Formula & Symmetry & Theory & Result \\
\hline
Mg$_2$AsPO$_7$ & Cm & r²SCAN & ΔE$_f$ -2.4 eV/atom \\
Fe2Co2Ni5 & C2/m & r²SCAN & saturation magnetisation μ_0M_s 1.56 T; electron spin polarisation at ε$_F$ -65 % \\
NaCoMnSe$_3$ & P2$_1$/m & r²SCAN & average partial charge on sodium by Bader partitioning 0.87 e; average partial charge on cobalt by Bader partitioning 0.71 e; average partial charge on manganese by Bader partitioning 1.17 e; average partial charge on selenium by Bader partitioning -0.92 e \\
YMgRu & P$\bar{6}$2m & r²SCAN & electronic DOS at the Fermi energy 0.59 per eV per atom \\
NbVS$_4$ & Pm & r²SCAN+rVV10 & Nb 4d electron count per atom (filled states) 4.0; V 3d electron count per atom (filled states) 3.8; centre of gravity of the occupied V 3d states with respect to the top of the valence band -2.09 eV; S 3p electron count per atom (filled states) 4.4; centre of gravity of the occupied S 3p states with respect to the top of the valence band -2.86 eV \\
C6H6CdINO3 & P-1 & r²SCAN+rVV10 & E(VB) − E(VB−1) 0.08 eV \\
Ba$_3$Au$_4$Zn$_2$ & C2/m & r²SCAN & unscreened Drude plasma frequency ħω_p 4.06 eV; unscreened plasma energy (minimum over polarisation directions) 3.42 eV; energy of the lowest-lying plasmon 7.29 eV; plasmonic figure of merit −ε′/ε″ at 633 nm 0.56; solar absorptance of an opaque sample 41 %; T$_{vis}$ of a 10 nm film 42 % \\
CaPtBi & P6$_3$mc & r²SCAN & C$_{abs}$/V of a small sphere in water (400–700 nm) 14 μm²/μm³; C$_{abs}$/V of a small sphere in water (700–1350 nm) 6.9 μm²/μm³ \\
Sc$_2$Ir$_5$B$_2$P & P4/mbm & r²SCAN & average volume per atom 13 Å³/atom \\
MoIr$_2$ & Pnma & r²SCAN & average volume per atom 15 Å³/atom \\
Sc$_4$Cu$_2$ZnGa & R$\bar{3}$m & r²SCAN & color coordinate L* 72; a* 1; CIELAB b* (+ yellow, − blue) 2; C* (CIELAB color) 2 \\
Tl$_2$NpF$_6$ & Cmcm & r²SCAN+U & unsigned on-site spin magnetic moment (Np, w/ SOC) 2.48 μB; total m$_s$ (with SOC) 2.87 μB per formula unit \\